Computed values

Crystal, System, Theory, Remark, Energy of the proposed path's top above the adsorbed reactant [eV]
the reaction RuCl3* → RuCl2* + Cl* on Ru(0001), -, RPBE//rev-vdW-DF2, "no saddle, as the path falls straight to the products; the top lies below the separated reactants or products", -0.06
the reaction Mo(PhEt)* → Mo* + PhEt* on Mo(111), PhEt: ethylbenzene, r²SCAN+rVV10//rev-vdW-DF2, "the same calculation in rev-vdW-DF2 missed its lab check; no saddle, as the path falls straight to the products", 0.69